gas-phase dissociation GaBr3(thf) → GaBr3 + THF, thf: tetrahydrofuran
functional: B2GP-PLYP-D3(BJ)//ωB97X-D3(BJ)
remark: not checked against measurements
BDE at 0 K: 1.23 eV

removal of NH2 from gaseous Nb(NH2)3 to leave Nb(NH2)2
functional: ωB97M-V//ωB97X-D3(BJ)
remark: not checked against measurements
BDE at 0 K: 3.91 eV